DFT results

Within LDA, orthorhombic As2Sc2Se2Zr in Pmmm ((001) plane strained biaxially by -2%) is found to have a lattice constant a of 5.176 Å, a lattice parameter b of 5.188 Å, a unit cell dimension c of 5.337 Å, a mass per unit volume of 5.666 g/cc, an avg. NN distance r_NN of 2.589 Å and a min. Sc–1NN distance of 2.588 Å.
Within B3LYP, orthorhombic Al4AsPSb2 in Pmm2 (pressurized to 4 GPa) is found to have a calculated E_g^dir of 1.921 eV.
Pb2HfSnO6 in P4mm (P4mm order with 67% unlike pairs) was studied in r²SCAN, where its configurational energy (I4mm ordering taken as zero) equals 5.736 meV per atom.
When CoSi2 (Fm-3m) is measured, the formation enthalpy is -100 kJ/mol. Within PBE, tetragonal cobalt disilicide (CoSi2) in I4/mmm is found to have a ΔE_f of -0.11 eV atom⁻¹.